DFT results

Compound  Case  Theory  Remark  Result
low-density a-InGaZnO4 (ρ = 4.75 g/cm³)  O atom (bonded to 3 In and 1 Zn; 3.18 Å from the defect) at an O vacancy (charge 0; the missing O was bonded to 3 In; nearest metals In at 1.8 Å, In at 1.9 Å, In at 2.3 Å, Ga at 3.2 Å and Zn at 3.6 Å)  DFT (r2SCAN)  such values missed their lab check; a learned potential made the glass  ¹⁷O quadrupole coupling C_Q (eQV_zz/h) 3.39 MHz; electric-field-gradient (EFG) asymmetry η 0.17
amorphous multicomponent oxide with In, Ga and Zn cations in a mole ratio of 2:1:1  O atom (bonded to 1 In and 2 Ga; 3.17 Å from the defect) at an O vacancy holding two H (charge 0; as two H on metals; the missing O was bonded to 4 In; nearest metals In at 1.9 Å, In at 2.4 Å, In at 2.6 Å, In at 3.5 Å and In at 3.6 Å)  DFT (r2SCAN)  not checked against measurements; a learned potential made the glass; includes a lasting rearrangement of the glass; with the core hole its sign may differ  O 1s binding energy shift in the initial-state approximation, relative to the O mean in the pristine film 0.62 eV; initial-state contribution to the O 1s binding energy shift, referenced to the same atom with no defect present 0.18 eV
N–Na pair (neutral atoms, isolated)  lowest electronic state found, relative to the separate atoms  scalar-relativistic r2SCAN  not checked against measurements  pair interaction energy at an interatomic distance of 1.3 Å 6.913 eV; pair interaction energy at an interatomic distance of 1.4 Å 4.586 eV; pair interaction energy at an interatomic distance of 1.5 Å 2.526 eV; pair interaction energy at an interatomic distance of 1.6 Å 1.164 eV; pair interaction energy at an interatomic distance of 1.8 Å -0.225 eV; pair interaction energy at an interatomic distance of 2 Å -0.873 eV
amorphous multicomponent oxide with In, Ga and Zn cations in a mole ratio of 10:1:1  O atom (bonded to 4 In; 3.87 Å from the defect) at an O vacancy (charge 0; the missing O was bonded to 2 In and 1 Ga; nearest metals In at 1.7 Å, In at 1.8 Å, Ga at 2.2 Å, In at 3.6 Å and Zn at 3.8 Å)  HSE06 on r2SCAN geometries  such values missed their lab check; a learned potential made the glass; it may ionize in a larger cell  ¹⁷O quadrupole coupling C_Q (eQV_zz/h) 1.53 MHz